First-principles data

r2SCAN predicts that InAlIrO6 (P-31c) has an elastic stiffness C11 of 345 GPa, an elastic stiffness C12 of 144 GPa, an elastic stiffness C13 of 125 GPa, an elastic stiffness C33 of 217 GPa, an elastic stiffness C44 of 83.1 GPa and an elastic stiffness C15 of 2.1 GPa. r2SCAN gives ZnTeO4 (P2/c) an elastic stiffness C46 of 9.4 GPa. r2SCAN predicts that SrPtSn3 (I4mm) has an elastic stiffness C11 of 98.1 GPa, an elastic stiffness C12 of 51.3 GPa, an elastic stiffness C13 of 58.0 GPa, an elastic stiffness C33 of 103 GPa, an elastic stiffness C44 of 21.4 GPa and an elastic stiffness C66 of 25.0 GPa. r2SCAN+rVV10 predicts that monoclinic Br2I4Rb2Tc (C2/m) has an elastic stiffness C46 of 0.8 GPa. r2SCAN predicts that rhombohedral InPd2RuSc4 (R-3m) has an elastic stiffness C11 of 163 GPa, an elastic stiffness C12 of 95.2 GPa, an elastic stiffness C13 of 75.1 GPa, an elastic stiffness C33 of 166 GPa, an elastic stiffness C44 of 38.9 GPa and an elastic stiffness C14 of -9.0 GPa. r2SCAN+rVV10 gives orthorhombic CsCuSe3Zr (Cmcm) an elastic stiffness C44 of 19.5 GPa, an elastic stiffness C55 of 27.9 GPa and an elastic stiffness C66 of 20.7 GPa. r2SCAN+rVV10 predicts that tetragonal AuLa5Te4 (I4/m) has an elastic stiffness C11 of 120 GPa, an elastic stiffness C12 of 41.6 GPa, an elastic stiffness C13 of 16.9 GPa, an elastic stiffness C33 of 147 GPa, an elastic stiffness C44 of 16.2 GPa and an elastic stiffness C66 of 29.5 GPa. r2SCAN+U+rVV10 predicts that monoclinic I6TiU (C2/m) has an elastic stiffness C46 of -0.4 GPa.